Computed values

With PBEsol ΔSCF on r2SCAN+rVV10 geometries, we obtain for a C atom (in C4H4S; bonded to H, C and S, and to Ru of the surface) of reacted thiophene (rearranged) on adsorbate-free Ru(0001) (coverage 0.99 × 10¹⁴ cm⁻²) (remark: not checked against measurements; other products may be lower) a core-level C 1s binding-energy shift (relative to C bonded to H, C and S in gaseous thiophene, after adding the adsorbate-free surface's work function) of -1.33 eV. Calculations on an In atom (neighbours O at 2.16, 2.18, 2.19, 2.20, 2.24 and 2.45 Å; nearest metal Zn at 2.96 Å; 4.02 Å from the defect) at an O vacancy (charge +1; the missing O was bonded to 1 In and 3 Zn; nearest metals Zn at 1.6 Å, In at 2.1 Å, Zn at 2.1 Å, Zn at 2.5 Å and Zn at 3.1 Å) in a-In-Zn-O (cation ratio In:Zn = 1:3) with HSE06 on r2SCAN geometries (remark: a learned potential made the glass; it may ionize in a larger cell; this form is never the stable one in HSE06) yield an atomic s spin population ρ_s in the PAW sphere of 0.004 electrons, an atomic p spin population (PAW sphere) of 0.000 electrons and a d-orbital spin population in the atom's PAW sphere of 0.000 electrons. Calculations on Al(C2H5)3 on Al-terminated gamma-TiAl(110) with detailed balance with unit sticking on r2SCAN+rVV10//rev-vdW-DF2 (remark: the same calculation in rev-vdW-DF2 missed its lab check on binding energies; some starts fell apart, so it may be short-lived; the slab's lower magnetic state isn't used) yield a log10 k_des(200 °C) in s⁻¹ of 5.3, a log10 k_des(300 °C) in s⁻¹ of 7.6 and a log10 k_des(400 °C) in s⁻¹ of 9.2. Calculations on a magnesium substitutional on gallium in GaInZnO4 (R3m) (ordered model, q = -1, n_def = 1×10²⁰ cm⁻³, without phonon-carrier scattering) with HSE06 (partly with r2SCAN force constants) + T-matrix and Boltzmann transport (remark: the same calculation in r2SCAN missed its lab check on dopants that give free carriers; the defect's scattering is probably a little low; the real, disordered material conducts heat much less well) yield a κ_L (⊥ c, 300 K) of 27.0 W m⁻¹ K⁻¹ and a phonon thermal conductivity parallel to the c-axis at T = 300 K of 19.1 W m⁻¹ K⁻¹. Calculations on a pair of neutral He and Re atoms in vacuum (lowest electronic state located, positive if the negative end points away from Re) with scalar-relativistic r2SCAN yield a net electric dipole at a pair distance of 0.8 Å of 1.14 D, a net electric dipole at a pair distance of 0.9 Å of 1.00 D, a net electric dipole at a pair distance of 1 Å of 0.72 D, a net electric dipole at a pair distance of 1.1 Å of 0.65 D, a net electric dipole at a pair distance of 1.2 Å of 0.14 D and a net electric dipole at a pair distance of 1.3 Å of -0.21 D. With r2SCAN with half a core hole, we obtain for an O atom (of a hydroxyl; neighbours Ga at 1.92 Å (which has 4 O), Ga at 1.93 Å (5 O); H at 0.968 Å; 0.97 Å from the defect) at interstitial H (charge +1; as a hydroxyl; nearest metals Ga at 2.5 Å, Ga at 2.6 Å, Ga at 2.9 Å, Ga at 3.0 Å and Ga at 3.3 Å) in Ga2O3 in the amorphous phase (remark: such values missed their lab check; a learned potential made the glass) an O K-edge XANES onset shift (same atom, with defect minus without) of 2.21 eV and a shift in the center of gravity of the O K-edge absorption relative to the same atom without the defect of 1.18 eV. Calculations on Al/Sc-terminated L12 Al3Sc(110) with a flat, clean surface (primitive surface mesh) with PBEsol + Boltzmann transport (remark: the same calculation in r2SCAN missed its lab check on pure metals) yield a non-specularity 1 − p of electron scattering (0 if specular) of 0.172, a thickness-normalized surface resistivity contribution, Δρ·t per surface, thick film, current-direction average of 4.25 μΩ cm nm, a (ρ_film − ρ_0)·t/2 for a thick film with two identical surfaces, j ∥ [001] of 4.88 μΩ cm nm, a (ρ_film − ρ_0)·t/2 for a thick film with two identical surfaces, j ∥ [1-10] of 3.62 μΩ cm nm, a surface diffuseness 1 − p of the unrelaxed structure (0 = fully specular) of 0.187 and a resistivity size-effect coefficient per surface, Δρ × t, thick-film limit, diffuse limit (p = 0) of 24.67 μΩ cm nm. With harmonic transition-state theory on r2SCAN+rVV10//rev-vdW-DF2, we obtain for the reaction Ir(Me-amd)* → Ir(CH3NC(CH3)NCH2)* + H* on Ir(111) (Me-amd: N,N'-dimethylacetamidinate) (remark: the same calculation in rev-vdW-DF2 missed its lab check on barriers) a 200 °C forward rate constant, log10(k/s⁻¹) of 5.0, a 300 °C forward rate constant, log10(k/s⁻¹) of 6.1, a 400 °C forward rate constant, log10(k/s⁻¹) of 6.9 and a log10 of the backward rate constant in site⁻¹ s⁻¹ at 300 °C and unit coverages of 3.6. With unimolecular rate theory on ωB97M(2)//PBE0-D3(BJ), we obtain for gaseous SiClF3 (10 Pa in 100 Pa of N2) (remark: the same calculation in ωB97M-V missed its lab check on main-group rates) a log10(k_max / s⁻¹) for total one-step unimolecular decomposition at 100 °C, with k_max an upper bound of -51.5, a log10(k_max / s⁻¹) for total one-step unimolecular decomposition at 200 °C, with k_max an upper bound of -37.3, a log10(k_max / s⁻¹) for total one-step unimolecular decomposition at 300 °C, with k_max an upper bound of -28.1 and a log10(k_max / s⁻¹) for total one-step unimolecular decomposition at 400 °C, with k_max an upper bound of -21.8. Calculations on a pair of neutral C and Lu atoms in vacuum (lowest-energy state found, separate α and β spatial orbitals) with scalar-relativistic r2SCAN yield an excess of α over β electrons at an interatomic distance of 1.2 Å of 1, an excess of α over β electrons at an interatomic distance of 1.3 Å of 1, an excess of α over β electrons at an interatomic distance of 1.4 Å of 1, an excess of α over β electrons at an interatomic distance of 1.5 Å of 1 and an excess of α over β electrons at an interatomic distance of 1.6 Å of 1. With r2SCAN with HSE06 band edges, we obtain for a potassium interstitial in low quartz (SiO2) (chemical potentials referenced to the elemental phases) (remark: a lower state may be missing; not checked against measurements) an energy of defect formation with the Fermi level at the gap centre of -0.07 eV and a most stable charge state with the Fermi level at midgap of 1 e. Calculations on N-doped SiGe (F-43m, 7.3×10²⁰ cm⁻³, 3.12% of Ge sites substituted) (neutral dopants periodically arranged in the ordered alloy, cell fixed to the undoped r2SCAN one, site point group 3m, spin-orbit interaction omitted) with LAK on r2SCAN geometries (remark: not checked against measurements; one dopant per cell can't show mixed charge states) yield a host-band free-carrier count per dopant of 0.00. With r²SCAN, we obtain for an In atom (with a share of the trapped electrons; neighbours O at 2.12, 2.16, 2.23, 2.29 and 2.41 Å; nearest metal In at 2.87 Å; 3.69 Å from the defect) at interstitial H (charge -1; as a hydroxyl; nearest metals Ga at 2.6 Å, In at 2.6 Å, Ga at 2.6 Å, In at 2.7 Å and Ga at 3.1 Å) in In-Ga-Zn oxide (amorphous, 2:2:1 metal atomic ratio) (remark: such values missed their lab check, which had only other elements; a learned potential made the glass; it may ionize in a larger cell; metals trap two of the electrons, and in HSE06 such forms are almost never as stable as charge +1; the sign means little, as η is near 1) a QCC C_Q for In-115 of 199 MHz and an EFG asymmetry parameter η of 1. With LAK, we obtain for Mg2Hg (Pnma) (r2SCAN structure, axes b < a < c) a ballistic-limit conductance per cross-sectional area, current crossing the (111) plane of 0.603 ×10¹⁵ S/m². With PBEsol on HSE06 geometries, we obtain for a vacancy of C next to a vacancy of C in 3C-SiC (F-43m) (3C polytype, charge +1, spin 1/2, about Cs symmetry) a total spin population on the C atoms of 0.35 electrons and a total spin population on the Si atoms of 0.65 electrons. Calculations on Zn/Zr co-substituted wurtzite Al0.75Sc0.25N with cation-site fractions of 4.17% Zn and 4.17% Zr (fully relaxed, single Al32Sc12Zr2Zn2N48 SQS, single domain) with LDA (remark: the same calculation in r2SCAN+rVV10 missed its lab check) yield a piezoelectric coefficient d33 of 25.0 pm/V, a piezoelectric coefficient d31 of -9.1 pm/V, a piezoelectric coefficient d15 of -3.3 pm/V and a d33,f (clamped film, along c) of 12.81 pm/V. With ωB97X-D3(BJ), we obtain for an intermediate of the gas-phase ligand exchange NbBr5 + BH3 → NbHBr4 + BH2Br (singlet, with both the old and the new bonds) a d(B–Br) for the bond formed by the reaction of 2.09 angstrom and a MBO of the B–Br bond that forms in the reaction of 0.73. With rev-vdW-DF2, we obtain for dissociation of adsorbed Mo(OH) into Mo* and OH* on Mo(110) a Mo–O distance in the transition state, breaking bond of 2.42 angstrom, an imaginary frequency of the transition state (magnitude, rigid slab) of 152 cm⁻¹, a total net Bader charge of the adsorbed species in the TS geometry of -0.49 e and a zero-point energy correction to the forward activation energy of -0.01 eV. With CCSD(T)//ωB97X-D3(BJ), we obtain for the gas-phase dissociative electron attachment e⁻ + AlMe3(NH3) → AlMe2(NH3) + CH3⁻ (remark: not checked against measurements) a thermodynamic threshold (T = 0 K) of 3.61 eV. With HSE06, we obtain for Sn on In's site next to a vacancy of In in bixbyite In2O3 (Ia-3) (charge -1, spin 1/2, on the In site with 6 O at a mean 2.18 Å and the In site with 6 O at a mean 2.19 Å, about C1 symmetry, nucleus: O with 3 In at 2.10 to 2.13 Å, 3.04 Å from the atom with the most spin) (remark: this charge is never the stable one) a PAW-sphere p spin population of the atom of 0.035 electrons. With r2SCAN+rVV10//rev-vdW-DF2, we obtain for the reaction MoCl* → Mo* + Cl* on Si-terminated Mo5Si3(110) (remark: the same calculation in rev-vdW-DF2 missed its lab check) a transition-state energy relative to the adsorbed reactant of 1.49 eV. Calculations on the reaction Al(CH3)3(g) + H* → Al(CH3)2* + CH4(g) (exchange with a surface group; the molecule's C atom bonds to the surface group's H atom, and the rest of the molecule stays on the surface) at a surface Al atom on H-covered AlN(0001) (H on three top atoms in four, 1.00 nm² cell) with HSE06-D3(BJ)//r2SCAN+rVV10 (remark: not checked against measurements; other bonds change too) yield an activation barrier from the start of the path of 1.95 eV, a ΔE‡ measured from the infinitely separated reactants of -0.26 eV and a reverse activation energy from the adsorbed products of 2.01 eV. With r²SCAN, we obtain for a Ga atom (with a share of the trapped electrons; neighbours O at 1.90, 1.98, 2.01 and 2.11 Å; nearest metal Ga at 2.61 Å; 1.56 Å from the defect) at an O vacancy (charge 0; the missing O was bonded to 3 Ga; nearest metals Ga at 1.4 Å, Ga at 1.6 Å, Ga at 2.3 Å, Ga at 3.4 Å and Zn at 3.4 Å) in a-Ga-Zn-O (cation ratio Ga:Zn = 2:1) (remark: not checked against measurements; a learned potential made the glass; with the core hole its sign may differ) a ΔE_B(Ga 1s, initial state) with respect to the pristine-film Ga average of 0.16 eV and a Ga 1s BE shift (initial state only, same atom, defective minus pristine) of 0.20 eV. Calculations on LaAlO3 in its perovskite form (pseudomorphic (110) layer, equibiaxial strain +2%, crystal symmetry C2/c) with PBEsol (remark: not checked against measurements) yield a total-energy difference (strained minus stress-free cell) of 49.5 meV per formula unit and a mean in-plane stress σ_∥ (tension positive) of 7.4 GPa.